formula, space group, system, functional, remark, result
Al4In2P3Sb3, "P-4m2, No. 115", -, LAK, doubtful: it includes the strain energy of another functional's geometry, formation enthalpy -0.36 eV/atom
BaMgAg5P2, P4/mmm, -, MACE-MPA-0 (machine-learned potential), -, elastic stiffness coefficient c44 32.91 GPa; polycrystalline Poisson's ratio ν (Hill average) 0.294; longitudinal sound velocity v_l (polycrystalline) 3.930 km/s; polycrystalline shear wave velocity 2.124 km/s; Debye temperature derived from elastic moduli 260.4 K
NaIF, "I4/mmm, No. 139", -, hybrid DFT (HSE06), -, average electron effective mass 0.59 mₑ
Y2Sc2BiSe3 (yttrium scandium bismuth selenide), "Cmmm, No. 65", -, DFT (r2SCAN), -, formation enthalpy -1.66 eV/atom
CrCo3S6 (chromium cobalt sulfide), "R-3, No. 148", -, hybrid DFT (HSE06), -, magnetic moment 0.30 μ_B/atom
Ni4InSn2Sb (nickel indium tin antimonide), "Pmm2, No. 25", -, PBEsol+DMFT, -, computed E_gap 0.00 eV
FeAlGe (iron aluminum germanide), "P4/nmm, No. 129", -, DFT (r2SCAN), -, cell parameter a 3.941 Å; c-axis lattice parameter 5.443 Å; crystal density 6.107 g/cm^3; nearest-neighbor distance averaged over all atoms 2.438 Å; minimum distance from Fe to any other atom 2.424 Å
MnMg4Se4Te, "I-4, No. 82", -, DFT (r2SCAN), -, formation enthalpy -1.27 eV/atom
HfNb2MoS8 (hafnium niobium molybdenum sulfide), "Imm2, No. 44", -, r2SCAN+D3(BJ), -, "crystal density 5.059 g/cm^3; nearest-neighbor distance averaged over all atoms 2.456 Å; cell parameter a 3.320 Å; b-axis length 24.36 Å; c-axis lattice parameter 5.816 Å; ⟨d_NN⟩ (Hf site, 6-fold coordination) 2.519 Å"
LaBiO3 (lanthanum bismuth oxide), "C2/m, No. 12", -, DFT (LDA), doubtful: it includes the strain energy of another functional's geometry, formation enthalpy -2.51 eV/atom
C7H8O2Te, "P-1, No. 2", pressure: 2 GPa, r2SCAN+D3(BJ), -, lowest optical phonon frequency at Γ (imaginary shown as negative) 39.97 cm-1
Sc4STe5, C2/m, -, MACE-MPA-0 (machine-learned potential), -, shear modulus (VRH average) 20.66 GPa; aggregate Young's modulus Y (VRH) 50.40 GPa; polycrystalline Poisson's ratio ν (Hill average) 0.220; longitudinal sound velocity v_l (polycrystalline) 3.401 km/s; polycrystalline shear wave velocity 2.038 km/s; Debye temperature derived from elastic moduli 220.1 K
ScTa3 intermetallic, "Fm-3m, No. 225", -, DFT-PBEsol, -, B_0 157 GPa
Kr, "P63/mmc, No. 194", uniaxially strained by +1% along [1-100], SevenNet-0+D3(BJ) (machine-learned potential), -, volume 52.1 Å³/atom
Sc4TiCd5 intermetallic, "P4/mmm, No. 123", biaxially strained by +1% in the (110) plane, DFT-PBEsol, -, volume 20.8 Å³/atom
CoCuBi3, P63mc, -, SCAN+rVV10, doubtful: it includes the strain energy of another functional's geometry, formation enthalpy 0.29 eV/atom
Ti6In2C (titanium indium carbide), "Fm-3m, No. 225", -, MACE-MPA-0 (machine-learned potential), -, lowest optical phonon frequency at Γ (imaginary shown as negative) 84.93 cm-1
Ga7InTe2Se6, "P3m1, No. 156", -, HSE06+D3, -, cell parameter a 3.868 Å; c-axis lattice parameter 33.54 Å; crystal density 5.091 g/cm^3; nearest-neighbor distance averaged over all atoms 2.507 Å; shortest Ga nearest-neighbour distance 2.444 Å; maximum distance from Ga to its first-shell neighbors 2.611 Å
TiAu4, I4/m, -, optPBE-vdW, -, volume 17.6 Å³/atom
Ru2Ba4SO7, "C2/m, No. 12", -, hybrid DFT (HSE06), -, density of states within about 0.4 eV of the Fermi energy 0.216 states/eV per atom
GeCl3F3Si, "C2/m, No. 12", pressure: 4 GPa, r2SCAN+D3(BJ), -, average electron effective mass 0.74 mₑ
LaAuZn2Si (lanthanum gold zinc silicide), "Imm2, No. 44", -, mBEEF, -, density of states within about 0.2 eV of the Fermi energy 0.342 states/eV per atom
BaRuN3 (barium ruthenium nitride), "Cmcm, No. 63", -, DFT (r2SCAN), -, crystal density 5.822 g/cm^3; nearest-neighbor distance averaged over all atoms 1.805 Å; cell parameter a 4.161 Å; b-axis length 13.22 Å; c-axis lattice parameter 5.816 Å; minimum distance from Ru to any other atom 1.858 Å
MnCr2Co3 intermetallic, "C2/m, No. 12", -, DFT-PBEsol, -, volume 10.3 Å³/atom